Computed values

Q: What does EV93 give for the (001) surface plane of NiTi2O5 (Cmcm, orthorhombic) (14.8 Å film)?
A: The magnetic moment is 0.2 μB per atom.

Q: What does PBEsol give for a (001) film of CaIrO3 (about 10 Å thick, with Se for the outermost O)?
A: The magnetic moment is 0.0 μB per atom.

Task: estimate the r2SCAN+rVV10 result for SrCaMg2Co2Ga4 (P4/mmm).
Answer: magnetic moment 0.2 μB per atom

Task: estimate the PBEsol result for a film with its surfaces parallel to the (10-10) planes of Hf2Mn3Fe (about 12 Å thick (on the ordered crystal's own axes)).
Answer: magnetic moment 0.6 μB per atom

Task: estimate the PBEsol result for the (100) surface of NiFe (P4/nmm) (3.7 Å film).
Answer: magnetic moment 1.7 μB per atom

Task: estimate the PBEsol result for Co4ZnSi3 (R3).
Answer: magnetic moment 0.2 μB per atom

Task: estimate the rMS-RPBEl result for VCrFeSi (F-43m, cubic).
Answer: magnetic moment 0.2 μB per atom

Q: What does PBEsol give for the (110) surface of ScTa4Fe5 (P4/mmm) (4.3 Å film)?
A: The magnetic moment is 0.1 μB per atom.